At the DFT (PBEsol) level, the (110) surface of RbTlS (C2/m) (8.4 Å film) shows a nearest-neighbor distance averaged over all atoms of 2.866 Å, a separation of the film's two opposite outermost atomic planes of 7.691 Å and a closest atom–atom distance of 2.657 Å.